Calculated properties

Crystal & Method & Result \\
\hline
Σ17 (334)[1-10] symmetric tilt grain boundary in rock-salt TiN & r²SCAN & minimum N-N distance 2.34 Å; closest N-Ti approach 1.99 Å; minimum Ti-Ti distance 2.47 Å \\
Σ9 (111)/(-1-15)[1-10] asymmetric tilt grain boundary in rock-salt ZrN & r²SCAN & minimum N-N distance 2.97 Å; closest N-Zr approach 2.10 Å; minimum Zr-Zr distance 3.12 Å \\
the (30-31) twin boundary in WC-type TaN & r²SCAN & minimum N-N distance 2.49 Å; closest N-Ta approach 2.07 Å; minimum Ta-Ta distance 2.87 Å \\